formula & functional & remark & surface binding energy of the adsorbate, Eb (negative if bound) [eV] & formation energy relative to NH₃(g) and H₂(g) [eV] \\
\hline
N₂/Ru(0001) & optB88-vdW//rev-vdW-DF2 & the same calculation in rev-vdW-DF2 missed its lab check & -0.73 & 0.82 \\